Computed values

| Formula | Symmetry | Case | Theory | Result |
|---|---|---|---|---|
| Ta₂W₃Ti₂ | No. 166 | - | DFT-PBEsol | formation energy from the elements 0.0 eV/atom |
| Ti₂Co₃Zn | No. 164 | - | PBEsol+DMFT | largest lasting magnetic moment of any d shell in the paramagnetic regime 0.351 μ_B; largest instantaneous d-electron local moment 1.626 μ_B; mass enhancement factor 1.493 |
| PbSn₄HgSe₆ | No. 10 | - | DFT-r2SCAN | lattice parameter along the a axis 7.354 Å; lattice constant b 4.248 Å; unit-cell edge length c 10.38 Å; crystal density 6.947 g/cm³; average nearest-neighbor distance ⟨dNN⟩ 2.970 Å; interaxial angle β in the conventional cell 90.74 ° |
| BaNa2GeSSe3 | Cm | -1% biaxial strain in the (001) plane | GLLB-SC | hole eff. mass (directional harmonic avg.) 1.142 mₑ |
| SnIn₄Te₇ | No. 164 | on the lattice of SnSb4Te7 | vdW-DF2 | electronic density of states near the Fermi level (within about 0.4 eV) 0.531 states/eV per atom |
| LiKPb2Cl6 | R3 | on the lattice of LiAgPb2Cl6 | DFT-PBEsol | median optical transition energy 6.537 eV |
| CdHgZnSe₃ | No. 156 | - | Stillinger-Weber (force field) | lowest optical phonon frequency at Γ (imaginary shown as negative) 49.85 1/cm |
| Zn₂As₂O₇ | No. 2 | - | DFT-PBEsol | formation energy from the elements -1.4 eV/atom |